First-principles data

DFT-PBEsol run on hydroxylated m-HfO2(001) with 7.6 bridging OH/nm², band of the O-H stretch of OH bonded to two Hf (one mode per cell) at the reacting site before the step O-H* + O-MoO2Cl* → (O)2MoO2* + HCl (earlier: MoO2Cl2 binds at O-H and loses Cl as HCl), 1.1 nm² cell (remark: not checked against measurements; rough, from few k-points) finished: absolute IR intensity A per cell (E ∥ surface, both directions summed) = 8.8 km/mol
ωB97M-V//ωB97X-D3(BJ) run on gaseous CrCp(CO)(NO), name: carbonyl(cyclopentadienyl)(nitrosyl)chromium (remark: not checked against measurements; spin-contaminated) finished: vertical ionization potential = 7.38 eV, E(neutral) − E(anion) with both at the neutral equilibrium geometry = 0.73 eV, adiabatic electron affinity (AEA) = 1.01 eV, VDE (anion) = 1.29 eV
r2SCAN+rVV10 run on amorphous SiO2 surface model (OH coverage = 4.1 nm⁻²), band of the bend of OH bonded to Si (mixed with the motion of the slab's own bonds; the 3rd highest in wavenumber of 3 such; one mode per cell) at the reacting site before the step O-H* + O-MoOCl3* → (O)2MoOCl2* + HCl (earlier: MoOCl4 binds at O-H and loses Cl as HCl), 1.5 nm² cell (remark: not checked against measurements; one small patch, and a learned potential made the glass) finished: out-of-plane IR intensity per cell = 0.5 km/mol
r2SCAN+rVV10 run on amorphous Al2SiO5 network, reaction Al-O + HCl → Al-Cl + H-O of one molecule with one Al-O bond, at one 1.7 Å bond picked for a low transition state and for a low product, with the attacked Al bonded to 4 O, and the leaving O to 2 Al at an angle of 126° to the bond (remark: this method missed its lab check on reaction energies; a learned potential made the glass; other bonds change too; the search is unsure in glasses with a metal; the molecule falls apart with no barrier; the attacked bond doesn't fully break) finished: net reaction energy E_rxn (reference: molecule in vacuum and empty glass matrix, negative values favorable) = -1.19 eV